{"formula": "rhombohedral calcium uranate", "xc": "r2SCAN", "mean net atomic charge of Ca from Bader analysis [e]": 1.63, "mean net atomic charge of U from Bader analysis [e]": 3.00, "mean net atomic charge of O from Bader analysis [e]": -1.16}
{"formula": "Ga3Pd2Zr2", "sg": "C2/m, No. 12", "xc": "r2SCAN", "calculated band gap [eV]": 0.00}
{"formula": "In5Sb", "sg": "P-62m, No. 189", "xc": "r2SCAN", "electronic density of states N(E_F) with SO coupling [per eV per atom]": 0.53}
{"formula": "UScSr2O6", "sg": "P21/c, No. 14", "xc": "HSE06", "calculated band gap [eV]": 3.90}
{"formula": "BaCuRu5O11", "sg": "P63mc", "xc": "r2SCAN", "shortest Cu–O bond length [Å]": 1.90, "shortest Ru–O bond length [Å]": 2.00, "shortest Ba–O bond length [Å]": 2.86}
{"formula": "GaCu2EuSr2O7", "sg": "Ima2, No. 46", "xc": "r2SCAN", "bandgap pressure coefficient α_P [meV/GPa]": -2.2, "calculated volume deformation potential of the band gap a_V [eV]": 0.27, "calculated direct-gap volume deformation potential a_V [eV]": 0.10, "d ln M/d ln V": 0.12, "bulk modulus under hydrostatic loading [GPa]": 124}
{"formula": "BiMn4Sb3", "sg": "Pmm2, No. 25", "xc": "r2SCAN", "Mn 3d orbital occupancy per atom": 5.5, "DOS-weighted average of E − E_F over occupied Mn 3d states [eV]": -3.44, "Bi 6s orbital occupancy per atom": 1.8, "DOS-weighted average of E − E_F over occupied Bi 6s states [eV]": -11.37, "Bi 6p orbital occupancy per atom": 3.7, "DOS-weighted average of E − E_F over occupied Bi 6p states [eV]": -3.08}
{"formula": "YLa2SrSe4", "sg": "P2/m, No. 10", "xc": "r2SCAN+rVV10", "bare conduction-electron plasma energy E_p [eV]": 4.20, "lowest of the three principal unscreened plasma energies [eV]": 4.04, "ħω of the lowest plasmon [eV]": 11.43, "Q_LSP (−ε′/ε″) at 633 nm": 0.19, "total solar absorptance of an opaque surface [%]": 48, "light transmittance τ_v of a 10 nm layer [%]": 76}